Computed values

## Fe2CoNi (space group P4/mmm)
GGA-PBEsol results
net magnetization: 1.8 μB per atom